At the r²SCAN level, a Si3≡Si• dangling bond near the SiO2/Si(001) interface, model 3 (0.8 Å into the Si from interface 2, total charge 0, reaction: Si• + HF → Si-F + H) (remark: one path at one site in one model; the released atom ends up bonded, not free; the products have a lower arrangement; not checked against measurements) shows a reverse reaction barrier of 1.41 eV and an energy of reaction (final minus initial state) of -0.37 eV.

At the r2SCAN+rVV10 level, the etch step (*O)2Si(OH)2 + HF(g) + NH3(g) → (*O)SiF(OH)2 + *OH + NH3(g) (HF breaking the Si-O back bond, with NH3 as the proton's relay) on amorphous SiO2 with 4.1 OH per nm² (at a site where one Si atom starts bonded to O at 1.60, O at 1.63, O at 1.64, O at 1.64 Å, 1.45 nm² cell) (remark: this method missed its lab check on barriers; a higher saddle may lie on the way; one patch of a glass that a learned potential made; one site of one small amorphous model; the saddle covers only a later part of the step; the saddle covers only part of the step; the surface is metastable, as it has a lower form) shows a reverse activation energy from the adsorbed products of 0.08 eV.

At the r2SCAN+rVV10 level, a regular Al-O bond near the interface of Al2O3 on Ge(001) (0.9 Å into the amorphous Al2O3 from interface 1, the upper (001) face of Ge against Al2O3, total charge 0, reaction: Al-O + HF → Al-F + H-O) (remark: one path at one site in one model; a route with other bond changes is lower; the end is hardly a minimum; not checked against measurements) shows a reverse reaction barrier of 0.01 eV.

At the r2SCAN+rVV10 level, a regular Al-O bond near the interface of amorphous Al2O3 on SnO(001) (0.4 Å into the amorphous Al2O3 from interface 1, total charge 0, reaction: Al-O + H2 → Al-H + H-O) (remark: one path at one site in one model; an end point may not be fully relaxed; may include a change elsewhere in the stack; the products have a lower arrangement; not checked against measurements) shows a reverse reaction barrier of 0.29 eV and an energy of reaction (final minus initial state) of 0.02 eV.

At the rev-vdW-DF2//r2SCAN+rVV10 level, the etch step Cl(g) → Cl (on its neighbour Si), with none of the surface's bonds parted (the first reaction of Cl• near the C-Si back bond of (*Si)2(*SiCl)CCl; C in place of the reacting Si atom) on (2×1) Si(100) with Cl on every dimer atom, one each (1.18 nm² supercell) (remark: r2SCAN+rVV10 missed its lab check on barriers; a structure isn't fully relaxed; another bond may react more easily; its electronic state is in doubt; semilocal DFT tends to lower or remove radicals' barriers; the etchant has already bound at the start; the saddle covers only part of the step; the saddle may be that of another motion) shows an activation energy of the reverse reaction of 0.13 eV.

According to HSE, an unsaturated bond on three-coordinate Si (nearest neighbors Ge, O and Si) near the boundary between SiO2 and the (001) face of Si0.5Ge0.5 strained to the lattice parameter of Si (0.7 Å into the Si0.5Ge0.5 from interface 2, total charge -1, reaction: Si-H + H in a bond of the channel → bare Si + H2) (remark: one path at one site in one model; the bonds that change differ from those named; the products have a lower arrangement; this method missed its lab check) has a reverse reaction barrier of 0.19 eV and an energy of reaction (final minus initial state) of 1.03 eV.

At the r2SCAN+rVV10 level, the etch step *MoF5 + *F → MoF6(g) (the Mo is an adatom, and takes F from the terrace) on Mo(110) bearing 8.0 terrace F per nm² (1.12 nm² supercell) (remark: not checked against measurements; a higher saddle may lie on the way; a lower path may exist; the product is barely a minimum; the saddle may be that of another motion) shows a reverse activation energy from the adsorbed products of 0.01 eV.

According to r2SCAN+rVV10, the ligand transfer Cl* + Hdmae → dmae* + HCl (dmae = 2-dimethylaminoethoxide), which hands dmae to a top Hf atom (originally bonded to 4 O and 3 Cl) on chlorinated monoclinic HfO2(-111) surface at a Cl coverage of 9.2 nm⁻² (1.31 nm² supercell) (remark: this method missed its lab check on barriers; a far lower form of the product probably exists; a lower path may exist; includes the strain of a crowded layer) has a reverse activation energy from the adsorbed products of 1.59 eV.